Simulation summary

Ag2RaSiS4 [I-42m] was studied in PBEsol, where its total (electronic + ionic) dielectric constant equals 11. Within PBEsol, Hf3S8Sr2 [C2/m, No. 12] is found to have a total (electronic + ionic) dielectric constant of 20. Within PBEsol, CdCu2S4Ti [I-42m, No. 121] (under uniaxial strain of -1.5% in the [100] direction, other dimensions fixed) (remark: doubtful) is found to have a total (electronic + ionic) dielectric constant of 15. In4AlPAs4 [Imm2] was studied in r2SCAN+D4 (remark: doubtful), where its total (electronic + ionic) dielectric constant equals 13. CdGeIn2O6 [R3, No. 146] was studied in PBEsol (remark: doubtful), where its total (electronic + ionic) dielectric constant equals 14. ordered In0.875Al0.125P [F-43m, No. 216] was studied in PBEsol (remark: doubtful), where its total (electronic + ionic) dielectric constant equals 14. Within r2SCAN, GaLi2ScTe4 [I-4, No. 82] is found to have a total (electronic + ionic) dielectric constant of 9. alpha-GaN (biaxially strained by +1% in the (10-10) plane) was studied in GAM, where its total (electronic + ionic) dielectric constant equals 12. Experimentally, unstrained GaN (2H, P63mc) has a static permittivity of 9.9 (300 K). Within r2SCAN, HfO3Sn [R3m, No. 160] (biaxially strained by -4.5% in the (0001) plane) is found to have a total (electronic + ionic) dielectric constant of 23. Within r2SCAN+D3(BJ)-ATM, LaNaOTe [P4/nmm, No. 129] is found to have a total (electronic + ionic) dielectric constant of 16. Within PBEsol, Zn5S2Se3 [Imm2] (-1.2% uniaxial strain along [010]) is found to have a total (electronic + ionic) dielectric constant of 10. Within PBEsol, scheelite O4ScV (biaxially strained by -1.5% in the (001) plane) is found to have a total (electronic + ionic) dielectric constant of 22. AlBO4Zn [I-4, No. 82] (+1.6% biaxial (001) strain at constant perpendicular cell length) was studied in r2SCAN, where its total (electronic + ionic) dielectric constant equals 7. Within r2SCAN, Al2Ba2MgO6 [R-3m, No. 166] is found to have a total (electronic + ionic) dielectric constant of 15. Within r2SCAN, Al2N5PSi2Sr2 [P1, No. 1] is found to have a total (electronic + ionic) dielectric constant of 14. Within r2SCAN, AgLuSSe [R-3m, No. 166] (biaxially strained by -3% in the (11-20) plane) is found to have a total (electronic + ionic) dielectric constant of 20. O2Sr [Cmcm, No. 63] was studied in r2SCAN+D3(BJ), where its total (electronic + ionic) dielectric constant equals 6. BeCd3S4 [I-42m, No. 121] was studied in r2SCAN, where its total (electronic + ionic) dielectric constant equals 9. Si2N2O [Cmc21] (+2.25% shear strain between [001] and [100]) was studied in PBEsol, where its total (electronic + ionic) dielectric constant equals 6. As measured, unstrained Si2N2O (Cmc21) has a static permittivity of 4.8 (ceramic, at 10 GHz). Within PBEsol, ordered Hf0.5Zr0.5O2 [Pc, No. 7] is found to have a total (electronic + ionic) dielectric constant of 19. In the lab, Hf0.5Zr0.5O2 (alloy) shows a static permittivity of 61 (10 nm film, 1 kHz, zero bias, oxygen-deficient (0.1 s ozone dose), mixed orthorhombic/tetragonal, small-signal capacitance). F2HK [P63/mmc, No. 194] was studied in r2SCAN, where its total (electronic + ionic) dielectric constant equals 5. Within r2SCAN+D3(BJ)-ATM, CaYAgTe3 [Cmcm] (remark: doubtful) is found to have a total (electronic + ionic) dielectric constant of 19. Within r2SCAN, MgSe3Zn2 [Cmc21, No. 36] is found to have a total (electronic + ionic) dielectric constant of 8. Within PBEsol, CN2O2Y2 [P-3m1, No. 164] ([11-20]–[1-100] shear strain: +2.25%) is found to have a total (electronic + ionic) dielectric constant of 11. BeN2OSr3 [P4/mmm, No. 123] was studied in PBEsol (remark: doubtful), where its total (electronic + ionic) dielectric constant equals 20. Cs2MoO2S2 [C2/c] (-2.4% biaxial strain in the (001) plane) was studied in PBEsol, where its total (electronic + ionic) dielectric constant equals 6. IK2NaO [P4/mmm, No. 123] was studied in PBEsol (remark: doubtful), where its total (electronic + ionic) dielectric constant equals 9. AgSSeY [Cmm2, No. 35] was studied in r2SCAN+D3(BJ)-ATM, where its total (electronic + ionic) dielectric constant equals 17. BiAlF6 [R-3] (on the lattice of BiGaF6) was studied in r2SCAN, where its total (electronic + ionic) dielectric constant equals 9. Cs2AuBr [P4/mmm] was studied in PBEsol, where its total (electronic + ionic) dielectric constant equals 8. SrCaS2O8 [R-3] was studied in r2SCAN, where its total (electronic + ionic) dielectric constant equals 9. Within PBEsol, HfO6SnSr2 [C2/m, No. 12] is found to have a total (electronic + ionic) dielectric constant of 24.